Computed values

Na2PdPtIn in Cc by r2SCAN+rVV10 -> bulk modulus 43 GPa
NiCr₂O₇ in P1̄, triclinic by r2SCAN+U -> bulk modulus 13 GPa
Nb₆Hg₂Zn in I4/mmm, tetragonal by r2SCAN+rVV10 -> bulk modulus 145 GPa
YOF in P2₁/c, monoclinic by r2SCAN meta-GGA -> bulk modulus 129 GPa
LiAs3O8 in C2/c by r2SCAN+rVV10 -> bulk modulus 185 GPa
YMnBi₂ in P4/nmm, tetragonal by r2SCAN meta-GGA -> bulk modulus 60 GPa
BiAsO4 in P21/c by r2SCAN+rVV10 -> bulk modulus 100 GPa
K7La5H2O10 in P-3m1 by r2SCAN meta-GGA -> bulk modulus 58 GPa
HfMo₆S₁₄Br₆Cl₆ in R3̄m, rhombohedral by r2SCAN+D4 -> bulk modulus 23 GPa
Ir₁₃Al₁₂Si₁₆ in Pm3̄m, cubic by GGA-PBEsol -> bulk modulus 186 GPa
IrPtGe₂ in Pmn2₁, orthorhombic by r2SCAN meta-GGA -> bulk modulus 182 GPa
Sr3Al10Si2 in C2/m by r2SCAN meta-GGA -> bulk modulus 60 GPa
Hf₅TaN₆ in C2/m, monoclinic by r2SCAN meta-GGA -> bulk modulus 291 GPa
PdHf₁₅O₃₂ in P1, triclinic by r2SCAN meta-GGA -> bulk modulus 219 GPa
Hf₄CN in R3̄m, rhombohedral by r2SCAN meta-GGA -> bulk modulus 164 GPa
Sr6Mn2TiGe3O18 in P3m1 by r2SCAN meta-GGA -> bulk modulus 192 GPa